r2SCAN with HSE06 band edges predicts that Ni on Sn's site in Zn2SnO4 in P4122 (remark: a further charge may be stable; a lower state may be missing; the carriers may be the host's own; a charge may not be stable; this method missed its lab check) has a max. stable charge state q of 2 e. HSE06 ΔSCF on r2SCAN geometries gives the Mg_Ga–O_P center in GaP (charge 0, atom: P with 3 Ga at 2.32 to 2.35 Å and 1 Mg at 2.52 Å, 2.5 Å from the defect) (remark: such values missed their lab check, which had only other elements; one k-point can split like atoms by about 0.3 eV) a P 2p XPS chemical shift relative to the defect-free host of -0.55 eV. r2SCAN predicts that the C_N–Hᵢ center in AlN (charge +1, Cs symmetry, atom: the defect's C, with 1 H and 4 Al as neighbours) has a largest principal self-force constant with all other atoms frozen of 43.9 eV/Å², a second-largest eigenvalue of the single-atom Hessian (all other atoms frozen) of 10.6 eV/Å² and an on-site force constant along the softest direction (all other atoms fixed) of 10.2 eV/Å². LAK on r2SCAN geometries gives an O atom (bonded to 3 Ga; 3.59 Å from the defect) at interstitial H (charge +1; as a hydroxyl; nearest metals Ga at 2.3 Å, Zn at 2.6 Å, Zn at 2.6 Å, Ga at 3.0 Å and Zn at 3.3 Å) in amorphous oxide of Ga and Zn in the atomic ratio 2:1 (remark: such values missed their lab check; a learned potential made the glass) a ¹⁷O QCC (C_Q) of 4.90 MHz. LAK on r2SCAN geometries predicts that an O atom (bonded to 1 Ga and 2 Zn; 3.09 Å from the defect) at an O vacancy (charge 0; the missing O was bonded to 1 Ga and 3 Zn; nearest metals Ga at 1.4 Å, Zn at 1.6 Å, Zn at 2.2 Å, Zn at 2.3 Å and Zn at 3.2 Å) in amorphous Ga-Zn oxide (Ga:Zn = 1:2) (remark: such values missed their lab check; a learned potential made the glass) has a ¹⁷O QCC (C_Q) of 4.54 MHz. r2SCAN+rVV10 gives Ti-doped polar orthorhombic ZrO₂ (Pca2₁) with Ti on 12.5% of cation sites (film orientation (001), biaxial strain +2%, one Zr₂₈Ti₄O₆₄ SQS, switching path: uniform, polar ↔ spacer layer swap) (remark: this method missed its lab check; the path passes a structure below both polar states; real films switch at far lower fields) a homogeneous-switching coercive field from the path's steepest slope, forward of 19.2 MV/cm and an Ec,int from the path's maximum slope, backward direction of 26.5 MV/cm. rev-vdW-DF2 predicts that Zr(cyclo[C(CH2)CHCHCHCH])(CH3O)(MeCp)(CH3) adsorbed on Si-terminated ZrSi2(021) (axes c < a < b) has a C–O bond distance in the adsorbate of 1.40 Å. CCSD(T)//ωB97X-D3(BJ) predicts that gas-phase abstraction from Ta(CH₃)₃Cl₂ by NH₂ to form Ta(CH₂)(CH₃)₂Cl₂ and NH₃ (remark: the same calculation in ωB97M-V missed its lab check on transition metals' reaction enthalpies) has an enthalpy change of the reaction at 298 K of -39.0 kJ/mol. PBEsol on HSE06 geometries gives the point defect Y_Zr in HfZrO₄ in Pc (polar orthorhombic phase, Hf and Zr in alternate (001) planes, charge +1, spin 1, about C1 symmetry, nucleus: Y with 8 O at 2.14 to 3.04 Å, part of the defect, 2.38 Å from the atom with the most spin) (remark: a lower, rearranged state exists) a spin-up minus spin-down electron count in the atom's Voronoi cell of -0.004 electrons. r2SCAN+rVV10 with HSE06 band edges predicts that the point defect Ni_Al in GaAlSb₂ in P4̄m2 (chemically ordered alloy) (remark: this method missed its lab check) has a max. stable charge state q of 0.00 e. DD-PBE0 on HSE06 geometries predicts that the point defect Rh_Sn in rutile SnO₂ in P4₂/mnm (charge 0, spin 1/2, about D2h symmetry, nucleus: Sn with 6 O at 2.06 to 2.07 Å, 3.18 Å from the atom with the most spin, mean of 2 alike) has a spin-up minus spin-down electron count in the atom's Voronoi cell of -0.001 electrons. ωB97M-V/C-PCM//B3LYP-D4 gives Si–O bond cleavage in Si(OH)₃-OSi(OH)₃ (a cluster model of SiO₂) by H₃PO₄ in aqueous solution (3 extra explicit H2O, [etchant] = 1 M, associative pathway) (remark: this method missed its lab check) a ΔG of the reactant complex vs. separated reactants (25 °C) of -3.2 kJ/mol. HSE06 ΔSCF on r2SCAN+rVV10 geometries gives a Ga atom (in C2H6Ga; bonded to 2 C, and to 2 O of the surface) of the adsorbed product of the step O-H* + GaMe3 → O-GaMe2* + CH4 on surface-hydroxylated anatase TiO₂(001) (4.7 OH_t/nm²) (coverage 0.78 × 10¹⁴ cm⁻²) (remark: not checked against measurements; the real surface's full reconstruction is left out; the product may have lower forms) a shift in gallium 2p3/2 core-electron binding energy (ΔCEBE) from Ga bonded to 3 C in the free Ga(CH₃)₃ molecule of -0.85 eV. PBE0-D3(BJ)/SMD//B3LYP-D4 gives Si-C oxidation in SiF₃-CH₂SiH₃ (SiC or SiCO cluster model) by H₂SO₅, aqueous (3 extra explicit H2O, preassociated etchant at 1 mol/L, multistep oxidation) (remark: this method missed its lab check; the change with temperature is unreliable; B3LYP-D4 and ωB97M-V disagree, so the saddle may be misplaced) a base-10 logarithm of the per-bond Eyring rate in s⁻¹ at 80 °C and a pre-associated etchant concentration of 1 mol L⁻¹ of -7.4 and a base-10 logarithm of the per-bond Eyring rate in s⁻¹ at 130 °C and a pre-associated etchant concentration of 1 mol L⁻¹ of -6.1. r2SCAN predicts that AlN (wurtzite), Mg content 16.7% and Ti content 16.7% of cation sites ((0001)-oriented film at -1% epitaxial strain, biaxial, one Al₃₂Mg₈Ti₈N₄₈ special quasirandom structure, uniform switching through the hexagonal layered (h-BN-type) phase) (remark: not checked against measurements) has an energy barrier to polarisation reversal, ΔEb of 335.3 meV per formula unit, an energy difference between the reversed and initial states at fixed dopant positions of -0.9 meV per formula unit and a Ps = ΔP/2 along the c axis of 129.7 μC/cm2. r2SCAN gives a Ga atom (neighbours O at 1.85, 1.87 and 1.90 Å; H at 1.63 Å; nearest metal Zn at 2.95 Å; 1.63 Å from the defect) at an O vacancy holding one H (charge 0; as H on metal; the missing O was bonded to 3 Ga; nearest metals Ga at 1.9 Å, Ga at 2.0 Å, Ga at 2.4 Å, Zn at 2.9 Å and Zn at 3.4 Å) in amorphous oxide of Ga and Zn in the atomic ratio 1:1 (remark: not checked against measurements; a learned potential made the glass; it may ionize in a larger cell; this method's Ga and In couplings were 30 to 70% too small in two measured radicals; the isotropic part lacks core polarization; this form is never the stable one in HSE06) a Ga-69 isotropic HFCC of 1329 MHz, a ⁶⁹Ga hyperfine tensor eigenvalue closest to zero of 1299 MHz, a ⁶⁹Ga hyperfine coupling Ayy (intermediate-magnitude principal value) of 1300 MHz and a largest-magnitude principal value of the ⁶⁹Ga hyperfine tensor of 1386 MHz. RPBE on r2SCAN geometries predicts that the point defect Au_Ta in TaN in P6̄m2 (chemical potentials bounded by the elemental phases or spontaneous vacancy formation, competing compounds not considered) (remark: not checked against measurements) has a solution energy of Au under Ta-rich conditions, relative to bulk Au of 5.37 eV and a solution energy of Au under N-rich conditions, relative to bulk Au of 3.48 eV. RPBE//r2SCAN+rVV10 gives the reaction F(g) → F(surface) on F/Rh(111) with 24.1 F atoms nm⁻² adsorbed on the originally clean surface (in-plane supercell area: 0.75 nm2) (remark: r2SCAN+rVV10 missed its lab check; a rebuilt layer, which a real surface needn't reach; r2SCAN+rVV10's magnetism here may be an artefact) a mean energy change of the reaction on going from zero to this coverage of -2.84 eV. HSE06 on r2SCAN+rVV10 geometries gives 2H-MoS2 (P63/mmc) with Ge on 2.08% of the S sites (7.7×10²⁰ cm⁻³) (bulk layered crystal, periodic array of neutral dopants, at the undoped r2SCAN+rVV10 lattice, no spin-orbit coupling) (remark: not checked against measurements; the valence band edge is ill-defined) a computed average energy of the dopant-induced band in the gap above Ev of 0.40 eV, a computed offset from the valence band maximum to the bottom of the in-gap dopant band of 0.36 eV, a computed top of the impurity band in the band gap, measured from the valence band maximum of 0.56 eV, an electron occupancy of the impurity band in the bandgap of 0.0 %, a weight of the in-gap impurity states on the Ge site of 28 % and a weight of the in-gap impurity band on the neighbors of Ge of 23 %. r2SCAN+rVV10 gives a Mo atom (bonded to 12 C, and to Si of the surface) of intact adsorbed Mo(C6H6)2 on amorphous SiO₂ after drying, with 1.4 free OH/nm² and exposed, strained Si centers (coverage 0.69 × 10¹⁴ cm⁻²) (remark: one small patch, and a learned potential made the glass; the surface is metastable, as it has a lower form) a smallest bond length d(Mo–C) of 2.26 Å, a longest Mo–C bond length of 2.37 Å, a r(Mo_ads–Si_surf) of 2.96 Å and a height h above the top non-H atom of the adsorbate-free slab of 1.3 Å. PW6B95-D3(BJ)//ωB97X-D3(BJ) gives the reactant complex of the oxidative addition Rh(Me-amd)(CO) + H₂S → RhH(Me-amd)(SH)(CO) in the gas phase (singlet; Me-amd: N,N'-dimethylacetamidinate) (remark: not checked against measurements) a ΔH(298 K) relative to separated reactants of -118.5 kJ/mol. HSE06 predicts that the P_N–Gaᵢ center in GaN (net spin moment: 1 μB for charge +2, 0 μB for charge +1) (remark: one charge is never the lowest (negative U); such energies were too low in their lab check) has a classical (Franck-Condon) emission energy for radiative electron capture at charge +2 of 0.50 eV, a Franck-Condon photoionization energy for electron release from charge +1 of 2.23 eV, a vertical emission energy for recombination of a valence band hole with the defect in charge state +1 of 0.99 eV and a vertical photoionization energy for hole emission from charge state +2 of 2.72 eV. LAK on r2SCAN geometries predicts that an O atom (bonded to 1 In, 2 Ga and 1 Zn; to 1 In and 2 Ga without the defect; 3.30 Å from the defect) at an O vacancy (charge +2; the missing O was bonded to 1 In and 2 Ga; nearest metals Ga at 2.4 Å, In at 2.5 Å, Ga at 2.5 Å, Zn at 2.9 Å and Zn at 3.3 Å) in a-In–Ga–Zn–O with cation ratio In:Ga:Zn = 1:3:2 (remark: such values missed their lab check; a learned potential made the glass) has a ¹⁷O QCC (C_Q) of -2.80 MHz. HSE06 gives wurtzite AlN with Mg on 25% of the cation sites and Hf on 25% of the cation sites, with the dopants filling adjacent basal planes in turn (stress-free, Al24Mg12Hf12N48 cell) (remark: the same calculation in r2SCAN+rVV10 missed its lab check) a high-frequency relative permittivity ε∞ perpendicular to c of 4.84 and an ε∞,∥ of 4.90. r2SCAN+rVV10 predicts that Mn-substituted ZnO in the rocksalt structure (Mn cation-site fraction 25%) (stress-free, Zn₃₆Mn₁₂O₄₈ SQS supercell, one configuration) has an average Bader charge of Zn of 1.32 e, an average Bader charge of Mn of 1.48 e and an average Bader charge of O of -1.36 e. r2SCAN+rVV10 gives Cl/Si₀.₅Ge₀.₅(100)-p(2×2) (buckled dimers) at 6.5 Cl nm⁻², from the clean surface (in-plane supercell area: 1.23 nm2) (remark: from a provisional projection; one random arrangement of the alloy) a mean ICOHP for Cl-Ge pairs where the added Cl binds to 1 Ge of -6.39 eV and a ⟨ICOBI⟩(Cl–Ge), added Cl, CN_Ge = 1 of 0.89. harmonic transition-state theory on RPBE//rev-vdW-DF2 gives the step Al(CH₃)I* → AlI* + CH₃* on the (001) surface of η2-CuAl (b < c < a) with Al/Cu termination a lg(k_fwd/s⁻¹) at 200 °C of 5.6, a lg(k_fwd/s⁻¹) at 300 °C of 6.7, a lg(k_fwd/s⁻¹) at 400 °C of 7.5 and a log10(k_rev/s⁻¹) at 300 °C, per site at unit coverages of 7.0. r2SCAN on r2SCAN+rVV10 geometries gives a surface N atom (bonded to H, N and Si; 2.6 Å below the adsorbate-free surface's top heavy atom) beside adsorbed atomic O on amorphous Si₃N₄ terminated with 4.3 F and 4.3 NH per nm² (coverage 0.86 × 10¹⁴ cm⁻²) (remark: one small patch, and a learned potential made the glass; the surface is metastable, as it has a lower form; a bond of the surface opens) a ground-state partial charge on N from Bader analysis of -1.23 e and a QTAIM charge of N in the presence of the core hole, including the hole's charge of -1.12 e. r2SCAN predicts that anatase TiO2 (I41/amd) with Cl on 1.56% of the O sites (9.1×10²⁰ cm⁻³) (periodic array of neutral dopants, at the undoped r2SCAN lattice, site symmetry m) (remark: the same calculation in HSE06 missed its lab check; another form is close in energy, and other methods may prefer it) has a SOC-induced change in the optical effective mass (undoped host, rigid-band approximation, same electron concentration) of 0.0 %. HSE06 on r2SCAN geometries gives an O atom (bonded to 1 In and 2 Ga; 3.61 Å from the defect) at interstitial H (charge -1; as H on metal; nearest metals In at 1.9 Å, In at 2.0 Å, Ga at 3.2 Å, Ga at 3.2 Å and In at 3.5 Å) in amorphous In-Ga oxide (In:Ga = 1:2) (remark: such values missed their lab check; a learned potential made the glass; usually not the lowest form at this charge; includes a lasting rearrangement of the glass) a ¹⁷O QCC (C_Q) of 5.56 MHz. r2SCAN+rVV10 predicts that the band of the Al-O stretch of OH bonded to Al (mixed with the bend of OH bonded to Al; the 2nd highest in wavenumber of 3 such; one mode per cell) on amorphous Al2O3 with 7.2 OH per nm² (1.1 nm² cell) (remark: one small patch, and a learned potential made the glass) has a bond length averaged over the stretching bonds of 1.734 Å, a longitudinal Cartesian force constant between the bonded atoms of 19.2 eV/Å² and a contribution of the assigned motion to the band of 57 %. a mean-field microkinetic model on RPBE//rev-vdW-DF2 (worse than guessing on published processes) predicts that thermal ALD of CoSi₂ on Co/Si-terminated CoSi₂(110) using CoCl₂, SiHCl₃ and H₂ in sequence (doses: 10 Pa for 2 s then 100 Pa for 10 s then 100 Pa for 10 s, with 5 s purges) (remark: this model missed its lab check; growth may be false or begin too cold, as the functionals may put it too far downhill; growth from the precursor alone may be false; some by-products' volatility is assumed; etching; the amount may depend on the film's assumed reach) has a net growth per cycle (GPC) of Co at 400 °C of -1.7 atoms/nm² and a net growth per cycle (GPC) of Si at 400 °C of -3.5 atoms/nm².